Computed values

[PBE+D3(BJ)] Zr4S3Se4Te (space group Cm): density of states within about 0.4 eV of the Fermi level = 0.375 states/eV per atom